Calculated properties

formula	system	method	remark	net atomic charge of that N from Bader analysis [e]
N_O in a-InGaZnO$_4$ (cooling rate 3 K/ps)	charge 0, with N bonded to Zn at 2.02 Å, In at 2.20 Å, In at 2.20 Å, In at 2.20 Å	r2SCAN meta-GGA	a learned potential made the glass	-1.17